compound, space group, theory, B_0 [GPa]
RhSbS, Pmn2₁, PBEsol, 136
MgY2HfO6, R3, SevenNet-l3i5 (machine-learned potential), 128
ZnAlAsSe, R3m, PET-OMat-S (machine-learned potential), 60
double perovskite LiBa₂O₆I, -, BEEF-vdW, 76
ordered Cd₀.₂₅Mg₀.₅Zn₀.₂₅S, P3m1, r2SCAN, 63
intermetallic Nb₂Mn₃Mo, R-3m, PBEsol, 222
Sr2ZrHfO6, C2/m, SevenNet-0 (machine-learned potential), 156
Ru4RhNi, P3m1, PET-OMat-S (machine-learned potential), 268